Simulation summary

Formula, Space group, System, Functional, Remark, Substitution energy E_sub [eV]
Cu3Au-type Ni3Sn, -, "Ta_Sn center, site fraction 1/8", HSE06 hybrid DFT, -, -0.9
MgIrGe, P-62m, "Ga substituting for Ge (next to 3 Ir and 6 Mg), 1 in 9", SevenNet-0 (machine-learned potential), -, 0.0
ordered NbWS3.5Te0.5, No. 156, "Ta_W center (site 2 of 2), site fraction 1/6", MS0, doubtful: it includes the strain energy of another functional's geometry, -1.1
α-WO3, No. 129, "Te_W center, site fraction 1/8", GGA-PBEsol, -, 5.5